{"formula": "Li8OS3", "sg": "I4/mmm", "xc": "r²SCAN", "heat of formation [eV per atom]": -1.55}
{"formula": "Sb8O11", "sg": "Cm, No. 8", "xc": "r2SCAN+rVV10", "heat of formation [eV per atom]": -1.36}
{"formula": "CdCsAs", "sg": "P4/nmm, No. 129", "xc": "r2SCAN+rVV10", "ρ [g/cm³]": 5.74, "ΔE vs. competing phases [meV per atom]": -88, "E_coh per atom [eV per atom]": 2.29}
{"formula": "BePtBr6", "sg": "C2221", "case": "(100) surface", "xc": "r²SCAN", "E_vac − E_VBM [eV]": 6.89}
{"formula": "YCoSi2", "sg": "P63/mmc", "xc": "r²SCAN", "ρ [g/cm³]": 5.33, "ΔE vs. competing phases [meV per atom]": -31, "E_coh per atom [eV per atom]": 5.32, "total DOS at the Fermi energy [per eV per atom]": 0.23}
{"formula": "Cu15Sn16I", "sg": "R-3m", "xc": "r2SCAN+rVV10", "mean atomic volume [A^3/atom]": 19.3}
{"formula": "YCo", "sg": "Pm-3m", "xc": "r2SCAN, from the Fermi surface", "direction-averaged plasma frequency [eV]": 3.31}
{"formula": "ScBiS3", "sg": "R3c, No. 161", "case": "(0001) slab", "xc": "r²SCAN", "surface energy σ [J m⁻²]": 0.55}